DFT results

Compound, Symmetry, Case, Method, Remark, Result
fivefold-coordinated site on the α-AlF3 (01-12) surface, -, "reaction Al(acnac)3* → Al vacancy + Al(acnac)3(g) (acnac = 4-iminopent-2-en-2-olate) at a top Al atom (originally bonded to 5 F), 1.92 nm² surface cell", RPBE//r2SCAN+rVV10, not checked against measurements; a state may be metastable, E_des of the etch product 0.07 eV
HCO on Ir(111) in the presence of preadsorbed EtCp (1.2 ligands/nm²), -, surface cell area 1.61 nm², optB88-vdW//rev-vdW-DF2, the same calculation in rev-vdW-DF2 missed its lab check on clean surfaces, "formation energy taking CH4(g), H2O(g) and H2(g) as reference states 1.16 eV"
free-standing 1H-MoS2 monolayer with one top-face S monovacancy and a single O atom on the sheet, -, -, r2SCAN+rVV10, r2SCAN+rVV10 missed the one such barrier measured; bonds of the sheet break open; the guest pulls one of the sheet's atoms from its place; assumes that the spin changes freely, "penetration barrier from the landing site, approaching from above 6.38 eV; barrier to pass through the sheet from where it lands, from below 2.77 eV"
cubic CoSi, "P213, No. 198", "H_i, at 1 bar H2, assuming no compound formation", RPBE on rescaled r2SCAN geometries, not checked against measurements, base-10 logarithm of the solid solubility of hydrogen at 100 °C in atoms per matrix atom -16.9; base-10 logarithm of the solid solubility of hydrogen at 400 °C in atoms per matrix atom -11.1; base-10 logarithm of the solid solubility of hydrogen at 800 °C in atoms per matrix atom -8.4